Calculated properties

At the r2SCAN+rVV10//rev-vdW-DF2 level, an adlayer of tmeda on Al-terminated Ni2Al3(10-11) (1.21 nm² cell, tmeda: tetramethylethylenediamine) (remark: not checked against measurements) shows an average adsorption energy per adsorbate at a coverage of 0.8 nm⁻² (negative if bound) of -1.76 eV, an average adsorption energy per adsorbate at a coverage of 1.7 nm⁻² (negative if bound) of -1.41 eV and an average adsorption energy per adsorbate at a coverage of 2.5 nm⁻² (negative if bound) of -1.20 eV.